Q: What does PBE0-D3(BJ)//ωB97X-D3(BJ) give for gaseous Co(acac)(C2H4)⁺ (quartet, cation of: (acetylacetonato)(ethylene)cobalt)?
A: The E_elec(S = 1/2) − E_elec(S = 3/2) is 0.57 eV.